Calculated properties

| Formula | Space group | System | Functional | Remark | Enthalpy of formation [eV per atom] | experimental value |
|---|---|---|---|---|---|---|
| rhombohedral HgTi2C | #166 | - | MS0 | doubtful: it includes the strain energy of another functional's geometry | -0.69 | - |
| tetragonal Ba7Bi3O2 | #139 | - | rMS-RPBEl | doubtful: it includes the strain energy of another functional's geometry | -1.45 | - |
| orthorhombic HfWTi2Si4 | #25 | - | MS-B86bl | - | -0.32 | - |
| tetragonal SrPbSn2O6 | #132 | - | DFT-PBEsol | - | -1.92 | - |
| CsScCuF6 | P312 | - | SevenNet-0 (machine-learned potential) | - | -2.87 | - |
| rhombohedral GaAl3BSb5 | #160 | - | DFT-r2SCAN | - | -0.02 | - |
| orthorhombic Sr12Ag2TlIn | #65 | - | MACE-MPA-0 (machine-learned potential) | - | -0.18 | - |
| monoclinic Sc3SbTe2 | #12 | C2/m ordered phase | DFT-PBEsol | - | -1.12 | - |
| MgLaAgSi2 | I-4m2 | - | DFT-HSE06 | - | -0.52 | - |
| rhombohedral HfTi2Mo2N5 | #160 | - | DFT-HSE06 | doubtful: it includes the strain energy of another functional's geometry | -1.09 | - |
| tetragonal V2Rh3 | #139 | - | DFT-r2SCAN | - | -0.36 | - |
| Zn2Hg2SSe3 | P-421m | - | SevenNet-0+D3(BJ) (machine-learned potential) | - | -0.44 | - |
| ZnBr3 | C2 | - | vdW-DF2 | doubtful: it relaxed to a cell whose proportions differ from the given one's by over 8% | -0.95 | - |
| orthorhombic Mn3C (trimanganese carbide) | #62 | - | DFT-r2SCAN | - | 0.22 | formation enthalpy -15.062 kJ/mol (298 K) |
| Sn5Se7 | C2/m | - | DFT-r2SCAN | - | -0.41 | - |
| tetragonal NiCu7 | #139 | - | DFT-PBEsol | - | 0.00 | - |
| trigonal Ba6NiAg | #163 | - | BEEF-vdW | - | -0.09 | - |
| trigonal Al3As2Sb | #164 | - | DFT-PBEsol | - | -0.16 | - |
| monoclinic CuAsSe | #11 | - | DFT-PBEsol | - | 0.00 | - |
| trigonal Al2B4N5P | #156 | - | rev-vdW-DF2 | - | -0.63 | - |
| rhombohedral Ta5W2 | #166 | - | DFT-HSE06 | - | -0.07 | - |
| C26H26F2N2S3 | P-1 | - | r2SCAN+D3(BJ) | doubtful: it includes the strain energy of another functional's geometry | -0.12 | - |
| tetragonal Mn7Ru | #139 | - | MACE-MPA-0 (machine-learned potential) | not the ground state | -0.01 | - |
| tetragonal Sc4Sb2PTe | #123 | - | DFT-HSE06 | - | -1.25 | - |
| hexagonal PdSn | #191 | - | DFT-PBEsol | - | -0.45 | - |
| rhombohedral Zr3O | #155 | - | MACE-MPA-0 (machine-learned potential) | - | -1.44 | - |
| rhombohedral Sc2InO | #166 | - | DFT-PBEsol | - | -1.78 | - |
| Rb2SnH5F | I4mm | - | DFT-HSE06 | - | -0.51 | - |
| cubic Fe8Co4GaGe3 | #215 | - | DFT-PBEsol | - | -0.20 | - |
| orthorhombic ordered In0.8Al0.2As0.6Sb0.4 | #44 | - | DFT-r2SCAN | - | -0.33 | - |
| hexagonal Cu2SnSb | #187 | - | DFT-r2SCAN | - | 0.01 | - |
| Hf3PdCoNiAl3 | P-6 | - | DFT-r2SCAN | - | -0.70 | - |